Task: estimate the PBEsol result for a hafnium dopant on a vanadium site (Hf_V) in LaVO4 (lanthanum vanadate) (space group P21/c) (1 in 4).
Answer: cell spin magnetic moment 1 μB and largest local spin magnetic moment μ_spin 0.351 μB

Q: What does r2SCAN+rVV10 give for the neutral actinium vacancy (V_Ac) in Ac2CoSnO6 (space group C2/m) (30-atom cell) (remark: not the ground state)?
A: The cell spin magnetic moment is 12 μB and the largest local spin magnetic moment μ_spin is 3.014 μB.

Task: estimate the TM result for Mn substituting for Ag (next to 7 Ag and 3 Te) in RbAg3Te2 (space group P-1) (1 in 18) (remark: doubtful: the moment doesn't fit the electron count, so bands are partly filled on this k-mesh).
Answer: cell spin magnetic moment 4.25 μB and largest local spin magnetic moment μ_spin 3.891 μB

Q: What does r2SCAN give for a neutral sulfur-on-bromine antisite (S_Br) in NaSO2Br (space group P21/m) (30-atom cell)?
A: The cell spin magnetic moment is 0.999 μB and the largest local spin magnetic moment μ_spin is 0.188 μB.

Q: What does PBEsol give for Fe substituting for In in PtIn2 (space group Fm-3m) (1 in 16) (remark: doubtful)?
A: The cell spin magnetic moment is 2.632 μB.

Q: What does r2SCAN give for the neutral indium vacancy (V_In) (site 1 of 5) in In5Ga2P6As (space group R3m) (42-atom cell) (remark: doubtful: the moment doesn't fit the electron count, so bands are partly filled on this k-mesh)?
A: The cell spin magnetic moment is 1.666 μB and the largest local spin magnetic moment μ_spin is 0.249 μB.

Task: estimate the r2SCAN+D3(BJ) result for Rh substituting for Ru in FeSi-type RuSi (space group P213) (1 in 16) (remark: doubtful: the moment doesn't fit the electron count, so bands are partly filled on this k-mesh).
Answer: cell spin magnetic moment 0.589 μB and largest local spin magnetic moment μ_spin 0.118 μB

Task: estimate the r2SCAN result for a phosphorus dopant on an oxygen site (P_O) in CsO (cesium peroxide) (space group Cmce) (1 in 16).
Answer: cell spin magnetic moment 1 μB and largest local spin magnetic moment μ_spin 0.172 μB

Q: What does r2SCAN+rVV10 give for a neutral Br vacancy (site 1 of 3) in Li3Tl2Br5 (space group C2/m) (30-atom cell)?
A: The cell spin magnetic moment is 1.001 μB and the largest local spin magnetic moment μ_spin is 0.037 μB.

Q: What does LDA give for a neutral S-on-Cu antisite in Tl2Cu2ZrS4 (space group C2/m) (27-atom cell) (remark: doubtful)?
A: The cell spin magnetic moment is 0.000 μB and the largest local spin magnetic moment μ_spin is 0.000 μB.

Task: estimate the PBEsol result for the neutral oxygen vacancy (V_O) (site 2 of 4) in KSrNb2O6F (space group Immm) (44-atom cell) (remark: doubtful).
Answer: cell spin magnetic moment 0.444 μB and largest local spin magnetic moment μ_spin 0.036 μB

Task: estimate the r2SCAN+D3(BJ) result for the neutral hydrogen vacancy (V_H) (site 1 of 4) in KH8N3 (space group C2221) (48-atom cell).
Answer: cell spin magnetic moment 1 μB and largest local spin magnetic moment μ_spin 0.297 μB